Calculated properties

compound, symmetry, lab value, functional, result
CdPbTl2Te4, "I222, No. 23", -, r²SCAN+rVV10, V/N 31.1 A^3/atom
MnNi2O4, "C2/m, No. 12", -, r²SCAN+U, crystallographic density Dx 5.66 g/cm³
chalcopyrite AgAlS2, I-42d, -, r²SCAN+rVV10, incompressibility 73 GPa
N2S3Cl, "P-1, No. 2", -, r²SCAN+D4, heat of formation 0.27 eV per atom
CoAg2I4, "I-42m, No. 121", -, r²SCAN+U+rVV10, crystallographic density Dx 5.29 g/cm³; signed distance to the hull of all other phases (positive above) 10 meV atom⁻¹
V5O4(PO4)2, P-1, -, r2SCAN, V/N 10.6 A^3/atom
AuLiNa2S2, "Ibam, No. 72", -, r2SCAN, heat of formation -1.08 eV per atom
ZnCuYP2, "P3m1, No. 156", -, r2SCAN, V/N 17.7 A^3/atom
Na3LiO2, Ibam, -, r2SCAN, V/N 13.3 A^3/atom
ZrRhSb, F-43m, -, r2SCAN, crystallographic density Dx 8.39 g/cm³; signed distance to the hull of all other phases (positive above) -372 meV atom⁻¹; energy of cohesion 5.68 eV per atom
NiPS, "P2/c, No. 13", -, r2SCAN, heat of formation -0.42 eV per atom
manganese sesquioxide, "Fdd2, No. 43", "Mn2O3 (Ia-3): cohesive energy = 2267.9 kJ/mol, or 4.701 eV per atom (enthalpy of atomisation at 298 K); Mn2O3 (phase not stated): density = 4.8 g/cm³", r²SCAN+rVV10, crystallographic density Dx 5.38 g/cm³; signed distance to the hull of all other phases (positive above) 57 meV atom⁻¹; energy of cohesion 5.16 eV per atom
SnCd3Cs2As4, "Cm, No. 8", -, r²SCAN+rVV10, V/N 30.3 A^3/atom
Tl2NaO2F3, "R-3m, No. 166", -, an optimally tuned hybrid with spin-orbit coupling, computed electronic band gap 2.12 eV
γ'-MoC, P63/mmc, "MoC (phase not stated): formation enthalpy = -8.368 kJ/mol, or -0.04336 eV/atom (298 K)", r2SCAN, heat of formation -0.13 eV per atom
Mg4Ni2PtO8, I4/mmm, -, r2SCAN, computed minimum direct band gap 2.34 eV